Calculated properties

PbHg2Te3 (P-3m1), at 2 GPa | PBEsol+D3(BJ) | DOS within ~0.2 eV of EF 0.324 states/eV per atom
Be2Zn2STe3 (Pmm2), at 2 GPa | r²SCAN | direction-averaged hole mass mh (harmonic mean) 0.315 m0 | median optical transition energy 5.600 eV
NpSi (P2_1/m), +3% biaxial strain in the (100) plane | MS-B86bl | DOS within ~0.4 eV of EF 2.179 states/eV per atom | largest on-site spin moment 3.770 Bohr magnetons
Mo3Co3Al2 (R32) | HSE06 | DOS within ~0.2 eV of EF 0.623 states/eV per atom
P (Pm-3m), at 2.5 GPa | r²SCAN | theoretical band gap Eg 0.00 eV; vs measured: P (black phosphorus, Cmce) at ambient pressure: band gap 0.3 eV (bulk)
SrAuP (I-4m2) | LDA | DOS within ~0.2 eV of EF 0.197 states/eV per atom
Ti2V2C3 (R3m), at 12 GPa | LAK (remark: doubtful: the average over energy may be far from the value at the Fermi level itself, and can even change the other way) | DOS within ~0.2 eV of EF 0.362 states/eV per atom
Ta2CrMo (P4/mmm) | MACE-MPA-0 (machine-learned potential) | mean atomic volume 16.1 Å³ per atom